Task: estimate the DSH result for S (space group P3221) ([0001] axis strained uniaxially by +1.5%).
Answer: calculated smallest valence-to-conduction band gap at the same k-point 4.163 eV

Q: What does HSE06 hybrid DFT give for Zn3CdSe3Te (space group Pmm2) (uniaxial strain ∥ [010]: +2.4%, transverse dimensions constant)?
A: The calculated band gap is 1.6 eV.

Q: What does PET-OMAD-S (machine-learned potential) give for Ga2In2As3Sb (space group R3m)?
A: The modulus of rigidity (Hill average) is 27.06 GPa, the polycrystalline Young's modulus (Hill) is 69.43 GPa, the c11 is 93.88 GPa, the c12 is 34.27 GPa, the c13 is 29.63 GPa and the c33 is 104.7 GPa.

Q: What does DFT (PBEsol) give for Al2Zn2Ca (space group P4/nmm) (remark: without LO-TO splitting)?
A: The highest phonon wavenumber at q = 0 (without LO–TO splitting) is 321 cm^-1.